Simulation summary

crystal, symmetry, system, method, remark, computed band gap [eV], expt.
berlinite (AlPO4), P3_121, -, an optimally tuned hybrid, -, 10.2, AlPO4 (phase not stated): optical gap 8.1 eV
famatinite Cu3SbS4, I-42m, -, HSEsol, -, 0.8, "band gap 0.74 eV (famatinite, 298 K)"
AlSc3C4, Immm, -, r2SCAN, -, 0.0, -
weberite-type TaLa3O7, Cmcm, -, r²SCANh, -, 4.9, band gap 4.6 eV (orthorhombic weberite)
InLa2Se4Br, C2/m, -, HSE06, -, 1.2, -
HfMgRb2O4, P2/m, -, G0W0 with spin-orbit coupling, -, 5.6, -
SiS2, I4_122, -, HSE06+D3, -, 2.8, -
TiU2Be2N5, C2/m, -, r2SCAN, -, 0.0, -
Cu2BiBS4, I-42m, -, HSE06, -, 0.4, -
Bi9Cu2Pr7Ca2, P-3, -, PBE, 4f levels left out, 0.0, -
TlMo2F7, I4/mmm, -, HSE06, -, 3.4, -
CrTlS2, R-3m, -, r²SCANh, -, 0.4, -
NaBC, P6_3/mmc, -, HSE06, -, 1.8, -
TcVCl6, P31c, -, r²SCAN+rVV10, -, 0.8, -
Hf11Ge5O32, P-4, -, HSE06, -, 6.1, -
SnInGeTe, P-3m1, -, HSE06, -, 0.4, -
AgRb2Cl4, I4/mmm, -, HSE06, -, 0.0, -
AlOHF2, P1, -, HSE06, -, 8.1, -
Nb7Li7O8S6, P3, start: r²SCAN, GW (G0W0 from r²SCAN), -, 1.6, -
BaNdFe2O5, P4/mmm, -, r²SCAN+U, 4f levels left out, 0.9, -
Bi2PoS2, P21/c, -, r²SCAN+rVV10, -, 0.9, -
epsilon-FeO2H, Pmn2_1, -, HSE06, -, 3.2, -
PtHgCl6, R3, -, r²SCAN+rVV10, -, 2.2, -
CsK2Bi, Fm-3m, -, evGW0, -, 1.4, -